Calculated properties

compound; symmetry; system; theory; result
BiTaO4; Pnna; interstitial Ag; r2SCAN, against HSE06's band edges; "defect's donor level, below the conduction-band bottom 1.14 eV; defect's acceptor level, above the valence-band top 3.31 eV; defect's deepest level, from the nearer band edge 1.47 eV"
Ni2Mn3O8; P6_3mc; -; a learned potential, on slabs that it relaxed and DFT didn't; "mean surface energy of the equilibrium shape, from slabs that a learned potential relaxed and DFT didn't 1.01 J/m²; share of the equilibrium shape on its main form of face, from slabs that a learned potential relaxed and DFT didn't 64 %; flatness of the equilibrium shape, from slabs that a learned potential relaxed and DFT didn't 1; elongation of the equilibrium shape, from slabs that a learned potential relaxed and DFT didn't 1.08; sphericity of the equilibrium shape, from slabs that a learned potential relaxed and DFT didn't 0.86"
příbramite (CuSbSe2); Pnma; -; r2SCAN+rVV10; "density 6.06 g/cm³; energy above competing phases -8 meV/atom; cohesive energy 3.33 eV/atom"
ordered In0.75Ga0.25P(110) surface; P-43m; -; band alignment in G0W0 (on r2SCAN's bands); "ionisation energy by G0W0 6.02 eV; electron affinity by G0W0 at the most stable face 4.34 eV"